Relaxed structures from a DFT study of interstitial Be at the perfect basal screw dislocation in GaN (P63mc)

They can include metastable forms and reference structures, such as a clean host or a free molecule. Learned potentials proposed many of the starting structures, and made any amorphous part.

The defect in the perfect supercell (BeGa288N288), relaxed in r2SCAN:
577
Lattice="16.5425 -15.5511 0 16.5425 15.5511 0 0 0 12.7345" pbc="T T T"
N 14.71 -11.01 0.002
N 20.218 -10.989 0
Ga 12.867 -10.37 0
N 12.87 -8.418 -0.001
N 18.38 -8.402 -0.001
Ga 9.196 -7.786 -0.001
Ga 14.704 -7.769 -0.001
N 9.196 -5.831 -0.001
N 14.706 -5.82 0
N 20.219 -5.817 -0.001
N 25.732 -5.824 0
Ga 12.869 -5.186 -0.001
Ga 18.381 -5.178 -0.001
Ga 23.894 -5.183 -0.001
N 18.381 -3.228 -0.001
N 23.895 -3.232 0
N 29.408 -3.238 -0.001
Ga 14.707 -2.593 -0.001
Ga 20.219 -2.591 -0.001
Ga 25.732 -2.596 0
N 31.278 -0.65 0.007
N 14.706 -0.641 -0.001
N 20.22 -0.639 0
N 25.737 -0.643 0.001
Ga 18.381 -0.003 -0.001
Ga 23.896 -0.004 0
Ga 29.413 -0.006 0.004
N 23.898 1.948 0
N 29.419 1.944 0.001
N 7.355 1.951 0
N 18.381 1.95 -0.001
Ga 14.704 2.585 -0.001
Ga 20.22 2.585 -0.001
Ga 25.735 2.585 0
N 9.189 4.543 -0.001
N 14.701 4.538 -0.001
N 20.22 4.539 -0.001
N 25.737 4.538 0
Ga 12.864 5.176 -0.001
Ga 18.38 5.17 -0.001
Ga 23.898 5.172 -0.001
N 12.862 7.13 -0.001
N 3.589 -0.666 0.15
N 15.646 -13.618 1.591
Ga 17.453 -12.919 1.591
N 11.952 -11.013 1.591
N 17.463 -10.988 1.592
Ga 15.619 -10.353 1.591
Ga 21.142 -10.346 1.591
N 10.114 -8.422 1.591
N 15.624 -8.408 1.591
N 21.137 -8.404 1.591
Ga 11.95 -7.78 1.591
Ga 17.46 -7.764 1.591
Ga 22.978 -7.769 1.591
N 6.443 -5.838 1.591
N 11.951 -5.827 1.591
N 17.462 -5.816 1.591
N 22.976 -5.82 1.591
Ga 10.115 -5.193 1.591
Ga 15.624 -5.18 1.591
Ga 21.138 -5.179 1.591
Ga 26.649 -5.188 1.591
N 4.606 -3.261 1.591
N 10.113 -3.238 1.591
N 15.624 -3.229 1.591
N 21.138 -3.229 1.591
N 26.652 -3.235 1.591
Ga 6.453 -2.619 1.591
Ga 11.954 -2.597 1.591
Ga 17.462 -2.591 1.591
Ga 22.976 -2.593 1.591
Ga 28.487 -2.601 1.591
Be 2.759 -0.898 1.591
N 1.095 -0.667 1.591
N 6.495 -0.656 1.592
N 11.952 -0.644 1.591
N 17.462 -0.639 1.591
N 22.978 -0.641 1.591
N 28.5 -0.647 1.591
Ga 10.122 -0.004 1.591
Ga 15.624 -0.004 1.591
Ga 21.139 -0.003 1.591
Ga 26.654 -0.006 1.591
Ga 32.174 -0.007 1.591
Ga 4.788 0.121 1.592
N 10.109 1.948 1.591
N 15.622 1.949 1.591
N 21.14 1.95 1.591
N 26.659 1.946 1.591
N 4.614 2.007 1.591
Ga 6.473 2.636 1.591
Ga 11.951 2.587 1.591
Ga 17.461 2.585 1.591
Ga 22.978 2.585 1.591
Ga 28.492 2.587 1.591
N 11.944 4.539 1.591
N 17.46 4.539 1.591
N 22.979 4.538 1.591
N 6.439 4.567 1.592
Ga 10.11 5.183 1.591
Ga 15.62 5.172 1.591
Ga 21.14 5.171 1.591
Ga 26.654 5.176 1.591
N 10.106 7.134 1.591
N 15.619 7.128 1.591
N 21.141 7.128 1.591
Ga 11.944 7.768 1.591
Ga 17.457 7.752 1.591
Ga 22.984 7.755 1.591
N 11.945 9.723 1.591
N 17.456 9.715 1.591
Ga 15.609 10.335 1.591
Ga 21.15 10.319 1.591
N 15.61 12.307 1.591
Ga 17.436 12.848 1.591
N 3.589 -0.666 3.033
N 18.371 -13.543 3.199
Ga 14.705 -12.959 3.185
N 14.71 -11.01 3.181
N 20.218 -10.988 3.183
Ga 12.867 -10.37 3.183
Ga 18.378 -10.344 3.187
N 12.87 -8.418 3.183
N 18.38 -8.402 3.184
N 23.893 -8.41 3.185
Ga 9.196 -7.786 3.183
Ga 14.704 -7.769 3.183
Ga 20.219 -7.764 3.185
N 9.196 -5.831 3.184
N 14.706 -5.82 3.183
N 20.219 -5.816 3.184
N 25.732 -5.824 3.183
Ga 7.362 -5.202 3.185
Ga 12.868 -5.186 3.184
Ga 18.381 -5.178 3.184
Ga 23.894 -5.183 3.184
N 7.358 -3.242 3.184
N 12.868 -3.234 3.184
N 18.381 -3.228 3.183
N 23.895 -3.232 3.183
N 29.408 -3.238 3.183
Ga 3.689 -2.703 3.204
Ga 9.203 -2.604 3.184
Ga 14.706 -2.593 3.184
Ga 20.219 -2.591 3.183
Ga 25.732 -2.596 3.183
N 31.278 -0.65 3.176
N 9.206 -0.649 3.187
N 14.705 -0.641 3.184
N 20.22 -0.639 3.183
N 25.737 -0.643 3.182
Ga 7.393 0.002 3.199
Ga 12.87 -0.005 3.185
Ga 18.381 -0.003 3.183
Ga 23.896 -0.005 3.183
Ga 29.413 -0.006 3.179
N 12.864 1.948 3.184
N 23.899 1.948 3.183
N 29.419 1.944 3.181
N 7.355 1.951 3.182
N 18.381 1.95 3.183
Ga 3.68 2.631 3.191
Ga 9.202 2.593 3.186
Ga 14.704 2.585 3.184
Ga 20.22 2.585 3.183
Ga 25.735 2.585 3.183
N 9.189 4.543 3.184
N 14.701 4.538 3.184
N 20.219 4.539 3.184
N 25.737 4.538 3.183
Ga 7.358 5.195 3.19
Ga 12.864 5.176 3.184
Ga 18.38 5.17 3.184
Ga 23.898 5.172 3.184
N 12.862 7.13 3.183
N 18.38 7.128 3.184
N 23.9 7.127 3.184
Ga 9.191 7.776 3.184
Ga 14.699 7.76 3.185
Ga 20.221 7.752 3.185
N 14.699 9.718 3.185
N 20.221 9.715 3.186
Ga 18.375 10.318 3.191
Ga 12.859 10.356 3.185
N 18.375 12.289 3.191
Ga 14.696 12.942 3.192
Ga 1.741 0.121 3.345
N 15.623 -13.599 4.779
Ga 17.44 -12.912 4.806
N 11.952 -11.012 4.774
N 17.458 -10.982 4.781
Ga 15.615 -10.353 4.777
Ga 21.14 -10.354 4.78
N 10.113 -8.421 4.775
N 15.622 -8.408 4.775
N 21.137 -8.409 4.776
Ga 11.95 -7.779 4.775
Ga 17.46 -7.766 4.777
Ga 22.976 -7.77 4.777
N 6.438 -5.833 4.776
N 11.951 -5.827 4.775
N 17.462 -5.818 4.776
N 22.975 -5.821 4.776
Ga 10.115 -5.192 4.776
Ga 15.624 -5.181 4.776
Ga 21.138 -5.179 4.776
Ga 26.648 -5.189 4.776
N 4.601 -3.244 4.786
N 10.112 -3.238 4.777
N 15.624 -3.23 4.775
N 21.138 -3.229 4.775
N 26.651 -3.235 4.775
Ga 6.446 -2.609 4.775
Ga 11.952 -2.597 4.776
Ga 17.462 -2.591 4.775
Ga 22.976 -2.593 4.775
Ga 28.485 -2.6 4.776
N 0.887 -0.657 4.822
N 6.41 -0.65 4.753
N 11.95 -0.644 4.778
N 17.462 -0.639 4.776
N 22.978 -0.641 4.774
N 28.498 -0.646 4.769
Ga 4.59 -0.008 4.769
Ga 10.12 -0.005 4.782
Ga 15.624 -0.004 4.776
Ga 21.139 -0.003 4.775
Ga 26.653 -0.006 4.772
Ga 32.13 0.003 4.799
N 4.582 1.932 4.758
N 10.108 1.947 4.777
N 15.622 1.949 4.776
N 21.14 1.949 4.774
N 26.656 1.947 4.774
Ga 6.434 2.591 4.773
Ga 11.949 2.587 4.777
Ga 17.461 2.584 4.775
Ga 22.978 2.585 4.775
Ga 28.49 2.588 4.774
N 6.428 4.539 4.774
N 11.944 4.539 4.776
N 17.46 4.538 4.776
N 22.979 4.538 4.775
Ga 10.109 5.18 4.777
Ga 15.62 5.171 4.776
Ga 21.14 5.171 4.776
Ga 26.654 5.177 4.775
N 10.106 7.132 4.776
N 15.619 7.126 4.776
N 21.141 7.127 4.777
Ga 11.944 7.767 4.776
Ga 17.457 7.753 4.779
Ga 22.981 7.759 4.776
N 11.944 9.721 4.775
N 17.455 9.711 4.781
Ga 15.616 10.348 4.779
Ga 21.145 10.334 4.784
N 15.619 12.307 4.777
Ga 17.45 12.93 4.787
N 3.664 -0.65 6.346
N 18.375 -13.599 6.367
Ga 14.693 -12.955 6.372
N 14.705 -11.006 6.367
N 20.218 -11.011 6.365
Ga 12.864 -10.368 6.367
Ga 18.383 -10.351 6.373
N 12.868 -8.417 6.367
N 18.382 -8.406 6.368
N 23.891 -8.419 6.367
Ga 9.194 -7.784 6.367
Ga 14.703 -7.771 6.368
Ga 20.22 -7.767 6.369
N 9.193 -5.83 6.367
N 14.706 -5.821 6.367
N 20.219 -5.819 6.367
N 25.73 -5.827 6.367
Ga 7.358 -5.197 6.369
Ga 12.868 -5.186 6.367
Ga 18.381 -5.179 6.367
Ga 23.893 -5.184 6.368
N 7.352 -3.239 6.367
N 12.867 -3.234 6.368
N 18.382 -3.229 6.367
N 23.894 -3.233 6.367
N 29.404 -3.24 6.367
Ga 3.669 -2.611 6.374
Ga 9.194 -2.601 6.367
Ga 14.706 -2.593 6.367
Ga 20.22 -2.591 6.367
Ga 25.73 -2.596 6.366
N 31.232 -0.65 6.375
N 9.178 -0.646 6.363
N 14.704 -0.641 6.368
N 20.221 -0.64 6.367
N 25.735 -0.644 6.364
Ga 1.828 0.003 6.397
Ga 7.344 -0.007 6.366
Ga 12.868 -0.005 6.37
Ga 18.382 -0.003 6.367
Ga 23.895 -0.004 6.365
Ga 29.394 -0.005 6.371
N 7.342 1.943 6.363
N 12.864 1.947 6.368
N 18.381 1.949 6.367
N 23.897 1.948 6.366
N 29.407 1.947 6.367
Ga 3.672 2.592 6.368
Ga 9.188 2.587 6.367
Ga 14.703 2.585 6.368
Ga 20.22 2.584 6.367
Ga 25.734 2.586 6.365
N 9.185 4.538 6.366
N 14.701 4.537 6.368
N 20.22 4.538 6.367
N 25.736 4.539 6.366
Ga 7.351 5.182 6.368
Ga 12.864 5.175 6.368
Ga 18.381 5.17 6.368
Ga 23.898 5.174 6.367
N 12.862 7.129 6.367
N 18.381 7.125 6.368
N 23.898 7.129 6.367
Ga 9.187 7.771 6.367
Ga 14.699 7.762 6.368
Ga 20.219 7.757 6.369
N 14.699 9.718 6.368
N 20.218 9.716 6.369
Ga 18.378 10.345 6.37
Ga 12.859 10.356 6.368
N 18.378 12.305 6.368
Ga 14.693 12.944 6.371
N 15.621 -13.602 7.958
Ga 17.453 -12.949 7.958
N 11.949 -11.01 7.959
N 17.461 -11.003 7.959
Ga 15.621 -10.36 7.959
Ga 21.138 -10.366 7.959
N 10.112 -8.42 7.958
N 15.625 -8.412 7.958
N 21.136 -8.417 7.958
Ga 11.948 -7.779 7.958
Ga 17.461 -7.766 7.958
Ga 22.975 -7.776 7.959
N 6.435 -5.83 7.959
N 11.949 -5.826 7.959
N 17.462 -5.818 7.959
N 22.975 -5.825 7.959
Ga 10.113 -5.191 7.959
Ga 15.624 -5.181 7.959
Ga 21.138 -5.18 7.959
Ga 26.647 -5.19 7.959
N 4.593 -3.24 7.958
N 10.109 -3.236 7.958
N 15.625 -3.23 7.958
N 21.139 -3.229 7.958
N 26.648 -3.237 7.958
Ga 6.435 -2.605 7.958
Ga 11.949 -2.596 7.958
Ga 17.463 -2.592 7.958
Ga 22.976 -2.593 7.958
Ga 28.482 -2.601 7.958
N 0.907 -0.653 7.959
N 6.423 -0.65 7.959
N 11.94 -0.643 7.959
N 17.463 -0.64 7.959
N 22.979 -0.641 7.959
N 28.482 -0.647 7.959
Ga 4.594 -0.008 7.959
Ga 10.102 -0.007 7.959
Ga 15.625 -0.004 7.959
Ga 21.14 -0.004 7.959
Ga 26.644 -0.005 7.959
Ga 32.151 -0.002 7.959
N 4.587 1.941 7.958
N 10.101 1.945 7.958
N 15.623 1.948 7.958
N 21.14 1.949 7.958
N 26.651 1.947 7.958
Ga 6.43 2.588 7.958
Ga 11.944 2.585 7.958
Ga 17.462 2.584 7.958
Ga 22.978 2.585 7.958
Ga 28.484 2.59 7.958
N 6.429 4.537 7.959
N 11.942 4.538 7.959
N 17.46 4.537 7.959
N 22.979 4.538 7.959
Ga 10.106 5.178 7.959
Ga 15.621 5.173 7.959
Ga 21.14 5.172 7.959
Ga 26.652 5.178 7.959
N 10.104 7.13 7.958
N 15.621 7.127 7.958
N 21.141 7.127 7.958
Ga 11.942 7.766 7.958
Ga 17.458 7.759 7.958
Ga 22.979 7.763 7.958
N 11.942 9.72 7.959
N 17.457 9.716 7.959
Ga 15.617 10.351 7.959
Ga 21.14 10.35 7.959
N 15.619 12.308 7.958
Ga 17.451 12.94 7.958
N 18.375 -13.599 9.549
Ga 14.693 -12.955 9.545
Ga 12.864 -10.368 9.55
Ga 18.383 -10.351 9.545
N 12.868 -8.417 9.55
N 18.382 -8.406 9.549
Ga 14.703 -7.771 9.549
Ga 20.22 -7.767 9.549
Ga 7.358 -5.197 9.549
Ga 12.868 -5.186 9.55
Ga 23.893 -5.184 9.55
N 12.867 -3.234 9.549
N 29.404 -3.24 9.55
Ga 3.669 -2.611 9.542
Ga 14.706 -2.593 9.55
N 31.232 -0.65 9.543
N 14.704 -0.641 9.549
Ga 1.828 0.003 9.521
Ga 12.868 -0.005 9.548
Ga 29.394 -0.005 9.546
N 12.864 1.947 9.549
N 29.407 1.947 9.549
Ga 3.672 2.592 9.549
Ga 14.703 2.585 9.549
N 14.701 4.537 9.55
Ga 7.351 5.181 9.55
Ga 12.864 5.175 9.549
Ga 18.381 5.17 9.549
N 12.862 7.129 9.55
N 18.381 7.125 9.549
N 23.899 7.129 9.549
Ga 9.187 7.771 9.55
Ga 14.699 7.762 9.549
Ga 20.219 7.757 9.548
N 14.699 9.718 9.549
N 20.218 9.716 9.548
Ga 18.378 10.345 9.547
Ga 12.859 10.356 9.549
N 18.378 12.305 9.548
Ga 14.693 12.944 9.546
N 14.705 -11.006 9.55
N 20.218 -11.011 9.553
N 23.891 -8.419 9.55
Ga 9.194 -7.784 9.55
N 9.193 -5.83 9.55
N 14.706 -5.821 9.55
N 20.219 -5.819 9.55
N 25.73 -5.827 9.551
Ga 18.381 -5.179 9.55
N 7.352 -3.238 9.55
N 18.382 -3.228 9.55
N 23.894 -3.233 9.55
Ga 9.194 -2.601 9.55
Ga 20.22 -2.591 9.55
Ga 25.73 -2.596 9.551
N 3.664 -0.65 9.572
N 9.178 -0.646 9.554
N 20.221 -0.639 9.55
N 25.735 -0.644 9.553
Ga 7.344 -0.007 9.552
Ga 18.382 -0.003 9.55
Ga 23.895 -0.004 9.552
N 7.342 1.943 9.553
N 18.381 1.949 9.55
N 23.897 1.948 9.551
Ga 9.188 2.587 9.55
Ga 20.22 2.584 9.55
Ga 25.734 2.586 9.552
N 9.185 4.538 9.551
N 20.22 4.538 9.55
N 25.736 4.539 9.551
Ga 23.898 5.174 9.55
N 15.623 -13.599 11.137
Ga 17.44 -12.912 11.111
N 11.952 -11.012 11.143
N 17.458 -10.982 11.137
Ga 15.615 -10.354 11.14
Ga 21.14 -10.354 11.138
N 10.113 -8.421 11.141
N 15.622 -8.408 11.142
N 21.137 -8.409 11.141
Ga 11.95 -7.779 11.142
Ga 17.46 -7.766 11.14
Ga 22.976 -7.77 11.14
N 6.438 -5.833 11.141
N 11.951 -5.827 11.142
N 17.462 -5.818 11.142
N 22.975 -5.821 11.142
Ga 10.115 -5.193 11.141
Ga 15.624 -5.181 11.142
Ga 21.138 -5.179 11.142
Ga 26.648 -5.189 11.141
N 4.601 -3.244 11.131
N 10.112 -3.238 11.14
N 15.624 -3.23 11.142
N 21.138 -3.229 11.142
N 26.651 -3.235 11.142
Ga 6.447 -2.609 11.142
Ga 11.952 -2.597 11.141
Ga 17.462 -2.591 11.142
Ga 22.976 -2.593 11.142
Ga 28.485 -2.6 11.141
N 0.887 -0.657 11.095
N 11.95 -0.645 11.14
N 17.462 -0.639 11.142
N 22.978 -0.641 11.143
N 28.498 -0.646 11.148
Ga 10.12 -0.005 11.136
Ga 15.624 -0.004 11.141
Ga 21.139 -0.003 11.143
Ga 26.653 -0.006 11.145
Ga 32.13 0.003 11.118
N 10.108 1.947 11.139
N 15.622 1.949 11.141
N 21.14 1.949 11.142
N 26.656 1.947 11.143
Ga 6.434 2.591 11.144
Ga 11.949 2.587 11.14
Ga 17.461 2.584 11.142
Ga 22.978 2.585 11.142
Ga 28.49 2.587 11.143
N 6.428 4.539 11.144
N 11.944 4.539 11.142
N 17.46 4.538 11.142
N 22.979 4.538 11.142
Ga 10.109 5.18 11.14
Ga 15.62 5.171 11.141
Ga 21.14 5.171 11.141
Ga 26.654 5.177 11.142
N 10.106 7.132 11.141
N 15.619 7.126 11.141
N 21.141 7.127 11.14
Ga 11.944 7.767 11.141
Ga 17.457 7.753 11.138
Ga 22.981 7.759 11.141
N 11.944 9.721 11.142
N 17.455 9.711 11.136
Ga 15.616 10.348 11.138
Ga 21.145 10.334 11.133
N 15.619 12.307 11.139
Ga 17.45 12.93 11.13
N 6.41 -0.65 11.164
Ga 4.589 -0.009 11.15
N 4.582 1.932 11.158
Ga 1.741 0.121 12.572
N 18.371 -13.543 12.717
Ga 14.705 -12.959 12.732
Ga 18.378 -10.345 12.731
N 23.893 -8.41 12.732
Ga 20.219 -7.764 12.733
Ga 7.362 -5.202 12.732
N 7.358 -3.243 12.733
N 12.868 -3.234 12.733
Ga 3.688 -2.703 12.713
Ga 9.203 -2.604 12.732
N 9.206 -0.649 12.73
Ga 7.393 0.002 12.718
Ga 12.87 -0.005 12.732
N 12.865 1.948 12.733
Ga 3.68 2.631 12.726
Ga 9.202 2.593 12.731
Ga 7.358 5.195 12.727
N 18.38 7.128 12.733
N 23.9 7.127 12.733
Ga 9.191 7.776 12.733
Ga 14.699 7.76 12.732
Ga 20.221 7.751 12.732
N 14.699 9.718 12.732
N 20.221 9.715 12.731
Ga 18.375 10.318 12.726
Ga 12.859 10.356 12.733
N 18.375 12.289 12.725
Ga 14.696 12.942 12.725
